With DFT-LDA, we obtain for CdO (cadmium monoxide) (space group I4/mcm) a mean density of states in a window of roughly ±0.2 eV centred on EF of 0.103 states/eV per atom.
With HSE, we obtain for the LaYPd₂In₄ (010) surface (space group Amm2) (4.6 Å film) (remark: doubtful) a mean density of states in a window of roughly ±0.2 eV centred on EF of 0.357 states/eV per atom.
Calculations on a neutral Zr_V center in a sheet of Zr₂VSe₆ (36-atom cell) with r²SCAN yield a thickness d from the bottommost to the topmost atom of 3.208 Å, a mean outward relaxation of the nearest neighbours around the defect of 0.126 Å and a largest displacement magnitude among host-lattice atoms of 0.130 Å.
With DFT-LDA, we obtain for ScAlN₂ (space group Pmc2₁) a calculated largest energy gap near the Fermi level of 1.449 eV and a calculated HOMO-LUMO gap of 1.449 eV.
With HSEsol, we obtain for FeCo3Pd2 (space group P-3m1) a mean density of states in a window of roughly ±0.2 eV centred on EF of 0.466 states/eV per atom, a spin polarization near the Fermi level of -52.36 % and a largest atomic spin magnetic moment of 3.237 Bohr magnetons.
With HSE06+D3(BJ), we obtain for a sheet of InGa₅Te₄S₂ (space group Cm) (3 layers) a calculated smallest direct gap of 1.770 eV and a mh* (harmonic average over directions) of 3.822 mₑ.
With r²SCAN, we obtain for a Ni_Mg center in magnesium metagermanate ilmenite (1 in 8) a ΔE_sub of 3.91 eV.
Calculations on Rb₃Mn₂Br₇ (space group I4/mmm) with HSE (remark: not the ground state) yield a V/N of 33.6 Å^3/atom.